Computed values

Q: What does DFT-PBE give for tetragonal CrBa3S5 in I4/mcm?
A: The E_form is -1.63 eV atom⁻¹.

Task: estimate the r²SCAN+U result for monoclinic Fe3CoMg2O6 in C2/m.
Answer: E_form -1.93 eV atom⁻¹

Task: estimate the DFT (r2SCAN) result for triclinic H5P3O10 in P1.
Answer: E_form -1.74 eV atom⁻¹

Task: estimate the DFT (r2SCAN) result for orthorhombic Pt2Pd3La in Imm2.
Answer: E_form -0.64 eV atom⁻¹

Task: estimate the DFT (r2SCAN) result for orthorhombic Li2SiN2 in Pna2_1.
Answer: E_form -1.08 eV atom⁻¹

Task: estimate the r²SCAN+rVV10 result for ScHfZrCl7 in C2.
Answer: E_form -2.16 eV atom⁻¹

Q: What does DFT-PBE give for rhombohedral TiGdC2 in R-3m?
A: The E_form is -0.22 eV atom⁻¹.

Q: What does DFT (r2SCAN) give for monoclinic WZnSr2O6 in C2/m?
A: The E_form is -2.71 eV atom⁻¹.

Q: What does DFT (r2SCAN) give for monoclinic Ta2LuLaO8 in C2?
A: The E_form is -3.50 eV atom⁻¹.

Task: estimate the DFT (r2SCAN) result for orthorhombic VTiCoS4 in Imma.
Answer: E_form -1.18 eV atom⁻¹

Q: What does DFT (r2SCAN) give for monoclinic Cs2P4O11 in C2?
A: The E_form is -2.33 eV atom⁻¹.

Q: What does r²SCAN+rVV10 give for cubic TcTa in Pm-3m?
A: The E_form is -0.58 eV atom⁻¹.

Q: What does DFT (r2SCAN) give for tetragonal Ir7CoRe2 in P4/nmm?
A: The E_form is -0.09 eV atom⁻¹.

Task: estimate the r²SCAN+U result for Cs3NiO2(O2) in P-1.
Answer: E_form -1.18 eV atom⁻¹

Q: What does DFT (r2SCAN) give for monoclinic V2Ca3O8 in C2/m?
A: The E_form is -3.08 eV atom⁻¹.
In the lab, V2Ca3O8 (R3c) shows a formation enthalpy of -3777.9 kJ/mol, or -3.012 eV/atom (298 K).

Task: estimate the DFT (r2SCAN) result for cubic Fe3Ti in Pm-3m.
Answer: E_form 0.00 eV atom⁻¹

Q: What does DFT-PBE give for cubic HgPdCa2 in Fm-3m?
A: The E_form is -0.57 eV atom⁻¹.

Q: What does hybrid DFT (HSE06) give for CuAlTe2 in I-42d?
A: The E_form is -0.51 eV atom⁻¹.

Q: What does r²SCAN+U give for orthorhombic CrOF in Pmn2_1?
A: The E_form is -2.62 eV atom⁻¹.

Q: What does DFT (r2SCAN) give for ScOs2B2 in Fddd?
A: The E_form is -0.45 eV atom⁻¹.

Task: estimate the r²SCAN+rVV10 result for beta-TiCl3 in P6_3/mcm.
Answer: E_form -1.98 eV atom⁻¹
When TiCl3 (phase not stated) is measured, the formation enthalpy is -172.3 kcal/mol (298 K, reduction equilibria).

Task: estimate the r²SCAN+rVV10 result for monoclinic BaGe2S5 in C2.
Answer: E_form -0.98 eV atom⁻¹

Q: What does DFT (r2SCAN) give for hexagonal BeHf5Ge3 in P6_3/mcm?
A: The E_form is -0.63 eV atom⁻¹.

Q: What does r²SCAN+U give for orthorhombic FeMnO4 in Cmmm?
A: The E_form is -1.52 eV atom⁻¹.